Q: What does mBJ give for CaC2 (space group I4/mmm) (+3% (001) biaxial strain)?
A: The calculated smallest direct gap is 3.340 eV.

Q: What does r²SCAN give for Cu2RhCo4Ni (space group P4/mmm)?
A: The elastic constant C44 is 107.6 GPa, the largest spin moment on one atom is 2.045 μB and the orbital moment of the most magnetic element is 0.090 μB.

Q: What does HSE06 give for EuCo4Sb3 (space group P4/mmm) (remark: doubtful: it includes the strain energy of another functional's geometry)?
A: The energy of formation is 0.00 eV/atom.

Task: estimate the HSE06 result for Mo2Ru7Co3 (space group Pm) (+2.25% shear strain between [100] and [010]).
Answer: calculated band gap 0.00 eV